Computed values

Task: estimate the DFT-r2SCAN result for an H atom (of a hydroxyl; nearest O at 0.981 and 1.98 Å; its O has Ga at 2.03 Å (which has 5 O), Ga at 2.05 Å (5 O), Zn at 2.22 Å (5 O)) at interstitial H (charge +1; as a hydroxyl; nearest metals Ga at 2.4 Å, Ga at 2.4 Å, Zn at 2.4 Å, Ga at 2.7 Å and Zn at 2.9 Å) in a-In–Ga–Zn–O with cation ratio In:Ga:Zn = 1:2:1 (remark: such values missed their lab check, which had only other elements; a learned potential made the glass).
Answer: C_Q (e²qQ/h) of ²H 0.244 MHz and electric field gradient asymmetry parameter 0.04

Q: What does HSE06 on r2SCAN geometries give for an H atom (of a hydroxyl; nearest O at 0.974 and 2.32 Å; its O has Ga at 1.88 Å (which has 4 O), Zn at 2.09 Å (5 O), Zn at 2.25 Å (5 O)) at interstitial H (charge +1; as a hydroxyl; nearest metals Ga at 2.4 Å, Zn at 2.5 Å, Zn at 2.7 Å, Zn at 2.8 Å and Ga at 3.0 Å) in InGaZnO4 in the amorphous state (remark: such values missed their lab check, which had only other elements; a learned potential made the glass)?
A: The C_Q (e²qQ/h) of ²H is 0.273 MHz and the electric field gradient asymmetry parameter is 0.05.

Task: estimate the HSE06 on r2SCAN geometries result for an H atom (neighbours Ga at 1.70 Å (which has 3 O), Ga at 1.72 Å (3 O); nearest O at 2.67 and 2.73 Å) at an O vacancy holding two H (charge +2; as one H on metal and a hydroxyl; the missing O was bonded to 1 In and 2 Ga; nearest metals Ga at 1.8 Å, Ga at 1.9 Å, In at 2.4 Å, Ga at 3.4 Å and In at 3.8 Å) in amorphous ternary oxide containing indium and gallium in a mole ratio of 1 to 1 (remark: such values missed their lab check, which had only other elements; a learned potential made the glass).
Answer: C_Q (e²qQ/h) of ²H 0.086 MHz and electric field gradient asymmetry parameter 0.27

Task: estimate the LAK on r2SCAN geometries result for an H atom (neighbours Zn at 1.68 Å (which has 3 O), Zn at 1.77 Å (3 O), In at 2.25 Å (4 O); nearest O at 2.73 and 2.90 Å) at an O vacancy holding one H (charge +1; as H on metal; the missing O was bonded to 1 In, 1 Ga and 2 Zn; nearest metals Zn at 2.0 Å, Zn at 2.0 Å, In at 2.2 Å, Ga at 2.5 Å and Zn at 3.4 Å) in a-In–Ga–Zn–O with cation ratio In:Ga:Zn = 1:1:2 (remark: such values missed their lab check, which had only other elements; a learned potential made the glass).
Answer: C_Q (e²qQ/h) of ²H -0.041 MHz and electric field gradient asymmetry parameter 0.57

Task: estimate the DFT-r2SCAN result for an H atom (neighbours In at 1.78 Å (which has 4 O), Zn at 1.82 Å (4 O); nearest O at 2.38 and 2.56 Å) at interstitial H (charge -1; as H on metal; nearest metals In at 1.8 Å, Zn at 1.8 Å, Ga at 2.8 Å, In at 2.9 Å and Zn at 3.0 Å) in amorphous In-Ga-Zn oxide (In:Ga:Zn = 4:2:3) (remark: such values missed their lab check, which had only other elements; a learned potential made the glass; usually not the lowest form at this charge).
Answer: C_Q (e²qQ/h) of ²H 0.062 MHz and electric field gradient asymmetry parameter 0.17

Q: What does LAK on r2SCAN geometries give for an H atom (of a hydroxyl; nearest O at 0.980 and 2.06 Å; its O has In at 2.16 Å (which has 5 O), In at 2.22 Å (6 O)) at interstitial H (charge +1; as a hydroxyl; nearest metals Zn at 2.5 Å, In at 2.6 Å, In at 2.7 Å, In at 2.9 Å and In at 3.2 Å) in a-In–Ga–Zn–O with cation ratio In:Ga:Zn = 2:1:1 (remark: such values missed their lab check, which had only other elements; a learned potential made the glass)?
A: The C_Q (e²qQ/h) of ²H is 0.255 MHz and the electric field gradient asymmetry parameter is 0.03.

Task: estimate the LAK on r2SCAN geometries result for an H atom (of a hydroxyl; nearest O at 0.982 and 1.74 Å; its O has Zn at 1.98 Å (which has 5 O), In at 2.15 Å (6 O)) at interstitial H (charge -1; as a hydroxyl; nearest metals Zn at 2.4 Å, In at 2.7 Å, In at 2.8 Å, Ga at 2.8 Å and Ga at 3.0 Å) in a-In–Ga–Zn–O with cation ratio In:Ga:Zn = 1:3:2 (remark: such values missed their lab check, which had only other elements; a learned potential made the glass; it may ionize in a larger cell; metals trap two of the electrons, and in HSE06 such forms are almost never as stable as charge +1).
Answer: C_Q (e²qQ/h) of ²H 0.234 MHz and electric field gradient asymmetry parameter 0.04

Task: estimate the HSE06 on r2SCAN geometries result for an H atom (of a hydroxyl; nearest O at 0.980 and 1.79 Å; its O has In at 2.13 Å (which has 5 O), In at 2.37 Å (5 O), In at 2.45 Å (6 O)) at interstitial H (charge -1; as a hydroxyl; nearest metals In at 2.4 Å, Zn at 2.5 Å, In at 2.5 Å, In at 2.8 Å and In at 2.9 Å) in a-In–Ga–Zn–O with cation ratio In:Ga:Zn = 4:1:1 (remark: such values missed their lab check, which had only other elements; a learned potential made the glass; metals trap two of the electrons, and in HSE06 such forms are almost never as stable as charge +1; includes a lasting rearrangement of the glass).
Answer: C_Q (e²qQ/h) of ²H 0.249 MHz and electric field gradient asymmetry parameter 0.05

Q: What does LAK on r2SCAN geometries give for an H atom (of a hydroxyl; nearest O at 0.979 and 1.91 Å; its O has In at 2.17 Å (which has 6 O), Ga at 2.17 Å (6 O), In at 2.34 Å (5 O)) at an O vacancy holding two H (charge +2; as one H on metal and a hydroxyl; the missing O was bonded to 3 In; nearest metals In at 1.8 Å, In at 2.2 Å, In at 2.3 Å, In at 3.7 Å and In at 3.7 Å) in amorphous In-Ga oxide (In:Ga = 3:1) (remark: such values missed their lab check, which had only other elements; a learned potential made the glass)?
A: The C_Q (e²qQ/h) of ²H is 0.256 MHz and the electric field gradient asymmetry parameter is 0.04.